DFT results

Formula  Symmetry  Theory  Result
Sc₃Ag₄Si₄  No. 71  DFT-r2SCAN  avg. Bader vol. (Sc) 12.1 Å^3; avg. Bader vol. (Ag) 20.6 Å^3; avg. Bader vol. (Si) 20.0 Å^3
YPd₂Au₃  No. 44  DFT-r2SCAN  avg. Bader vol. (Y) 14.7 Å^3; avg. Bader vol. (Pd) 17.3 Å^3; avg. Bader vol. (Au) 20.4 Å^3
Sr₃CaIrO₆  No. 167  DFT-r2SCAN  avg. Bader vol. (Sr) 16.3 Å^3; avg. Bader vol. (Ca) 11.8 Å^3; avg. Bader vol. (Ir) 11.9 Å^3; avg. Bader vol. (O) 14.0 Å^3
PrB₂C₂  No. 127  DFT-r2SCAN  avg. Bader vol. (Pr) 18.6 Å^3; avg. Bader vol. (B) 3.8 Å^3; avg. Bader vol. (C) 15.2 Å^3
Sc₂Zr  No. 15  DFT-r2SCAN  avg. Bader vol. (Sc) 16.1 Å^3; avg. Bader vol. (Zr) 40.2 Å^3
HfGa  No. 57  DFT-r2SCAN  avg. Bader vol. (Hf) 16.0 Å^3; avg. Bader vol. (Ga) 20.6 Å^3
CaAgAs  No. 11  DFT-r2SCAN  avg. Bader vol. (Ca) 13.9 Å^3; avg. Bader vol. (Ag) 21.5 Å^3; avg. Bader vol. (As) 28.9 Å^3
SrLa2Mg3  P4/mmm  DFT-r2SCAN  avg. Bader vol. (Sr) 25.2 Å^3; avg. Bader vol. (La) 33.5 Å^3; avg. Bader vol. (Mg) 35.9 Å^3
Ba₂Ge₂Si  No. 12  DFT-r2SCAN  avg. Bader vol. (Ba) 29.6 Å^3; avg. Bader vol. (Ge) 32.4 Å^3; avg. Bader vol. (Si) 25.9 Å^3
Nb₂IrB₂  No. 127  DFT-r2SCAN  avg. Bader vol. (Nb) 12.0 Å^3; avg. Bader vol. (Ir) 17.9 Å^3; avg. Bader vol. (B) 9.1 Å^3
Ba₆Mn₅O₁₅  No. 155  r2SCAN+U  avg. Bader vol. (Ba) 23.0 Å^3; avg. Bader vol. (Mn) 7.7 Å^3; avg. Bader vol. (O) 13.4 Å^3
BaEr₂ZnO₅  No. 62  DFT-r2SCAN  avg. Bader vol. (Ba) 22.4 Å^3; avg. Bader vol. (Er) 12.3 Å^3; avg. Bader vol. (Zn) 9.3 Å^3; avg. Bader vol. (O) 13.0 Å^3
K₄Tl₃Cl₈  No. 12  r2SCAN+rVV10  avg. Bader vol. (K) 20.4 Å^3; avg. Bader vol. (Tl) 29.8 Å^3; avg. Bader vol. (Cl) 35.4 Å^3
RbY(SeO₄)₂  No. 164  DFT-r2SCAN  avg. Bader vol. (Rb) 27.1 Å^3; avg. Bader vol. (Y) 12.6 Å^3; avg. Bader vol. (Se) 8.5 Å^3; avg. Bader vol. (O) 18.7 Å^3
Cs3K(O2)3  R-3c  DFT-r2SCAN  avg. Bader vol. (Cs) 33.8 Å^3; avg. Bader vol. (K) 20.3 Å^3; avg. Bader vol. (O) 16.1 Å^3
C8H8CoN4O2S2  P21/c  r2SCAN+rVV10  avg. Bader vol. (Co) 9.7 Å^3; avg. Bader vol. (C) 9.5 Å^3; avg. Bader vol. (O) 12.9 Å^3; avg. Bader vol. (N) 13.2 Å^3; avg. Bader vol. (H) 6.0 Å^3; avg. Bader vol. (S) 29.5 Å^3